Simulation summary

[SOGGA] (0001) MgNi3 surface (P63/mmc), film 4.1 angstroms in thickness: density of states within about 0.2 eV of the Fermi level = 1.406 states/eV per atom, spin polarisation near the Fermi level = -61.73 %, largest spin moment on one atom = 0.529 μB
[DFT-HSE06] La5Ir2Zn5 (C2/m), (100) surface, 11.5 Å film: density of states within about 0.2 eV of the Fermi level = 0.701 states/eV per atom
[DFT-PBEsol] (001) Sc4FeBi surface (C2/c), film 7.7 angstroms in thickness: density of states within about 0.2 eV of the Fermi level = 1.033 states/eV per atom
[AM05] Mg2Y3In (P4/mmm), (110) surface, 5.3 Å film: density of states within about 0.2 eV of the Fermi level = 1.520 states/eV per atom
[DFT-HSE06] (11-20) Ca2Ni3CuSi2 surface (P3m1), film 9.9 angstroms in thickness: density of states within about 0.2 eV of the Fermi level = 0.426 states/eV per atom
[HISS] Ir2Rh (Immm), (001) surface, 12.1 Å film: density of states within about 0.2 eV of the Fermi level = 0.745 states/eV per atom
[HSEsol] Zr6CO2, (10-10)-oriented film, roughly 15 angstroms thick, using the ordered phase's crystallographic axes, outermost oxygen atoms replaced by sulfur: density of states within about 0.2 eV of the Fermi level = 0.594 states/eV per atom
[DFT-HSE06] (101) HfAgGe2 surface (P4/nmm), film 7.1 angstroms in thickness: density of states within about 0.2 eV of the Fermi level = 0.302 states/eV per atom